DFT results

## the gas-phase reaction CH2CCHNH2 → CH2CCNH + H2
RPBE//PBE0-D3(BJ) results
remark: not checked against measurements
ΔHr(T = 298 K): 104.4 kJ/mol